Within r2SCAN, Ca2PbO4 (Pbam) (at 600 K) is found to have a cubic forces at classical thermal displacements percent of harmonic of 25, a four phonon percent of heat carrying phonons scattering of 12 and a tunnelling percent of conductivity of 13.

Within r2SCAN, tetragonal SnZn2GeN4 (I-4) (for T = 300 K) is found to have a cubic forces at classical thermal displacements percent of harmonic of 15, a four phonon percent of heat carrying phonons scattering of 4 and a tunnelling percent of conductivity of 0.00.

Within r2SCAN+rVV10, HfZrSeS5 (Pm) (at 300 K) is found to have a cubic forces at classical thermal displacements percent of harmonic of 16, a four phonon percent of heat carrying phonons scattering of 7 and a tunnelling percent of conductivity of 1.

orthorhombic BeCdS2 (Pna2_1) (for T = 600 K) was studied in r2SCAN, where its cubic forces at classical thermal displacements percent of harmonic equals 27, its four phonon percent of heat carrying phonons scattering equals 15 and its tunnelling percent of conductivity equals 7.

WMo3Te2Se6 (P-6m2) (at 600 K) was studied in r2SCAN+rVV10, where its cubic forces at classical thermal displacements percent of harmonic equals 18, its four phonon percent of heat carrying phonons scattering equals 4 and its tunnelling percent of conductivity equals 0.00.

Within r2SCAN, cubic SnAuLa (F-43m) (for T = 300 K) is found to have a cubic forces at classical thermal displacements percent of harmonic of 17, a four phonon percent of heat carrying phonons scattering of 14 and a tunnelling percent of conductivity of 2.

monoclinic As2Te5 (C2/m) (for T = 300 K) was studied in r2SCAN+rVV10, where its cubic forces at classical thermal displacements percent of harmonic equals 20, its four phonon percent of heat carrying phonons scattering equals 13 and its tunnelling percent of conductivity equals 6.

Within r2SCAN, monoclinic Sc3Te2S2 (C2/m) (for T = 300 K) is found to have a cubic forces at classical thermal displacements percent of harmonic of 18, a four phonon percent of heat carrying phonons scattering of 4 and a tunnelling percent of conductivity of 1.

Within r2SCAN+rVV10, Lu2CdSe4 (Fd-3m) (at 300 K) is found to have a cubic forces at classical thermal displacements percent of harmonic of 20, a four phonon percent of heat carrying phonons scattering of 13 and a tunnelling percent of conductivity of 5.

Within r2SCAN, tetragonal AgCaF4 (I4/mcm) (for T = 300 K) is found to have a cubic forces at classical thermal displacements percent of harmonic of 22, a four phonon percent of heat carrying phonons scattering of 11 and a tunnelling percent of conductivity of 10.

open-framework Si (Si24) (Cmcm) (for T = 300 K) was studied in r2SCAN, where its cubic forces at classical thermal displacements percent of harmonic equals 14, its four phonon percent of heat carrying phonons scattering equals 5 and its tunnelling percent of conductivity equals 0.00.

delafossite CuGaO2 (R-3m) (at 600 K) was studied in r2SCAN, where its cubic forces at classical thermal displacements percent of harmonic equals 23, its four phonon percent of heat carrying phonons scattering equals 22 and its tunnelling percent of conductivity equals 2.